Calculated properties

| crystal | space group | system | theory | lowest zone-center optical phonon frequency (negative if imaginary) [1/cm] |
|---|---|---|---|---|
| PbSr$_{3}$Se$_{4}$ | P4/mmm, #123 | (001) in-plane biaxial strain of -1% | PBEsol | 36.28 |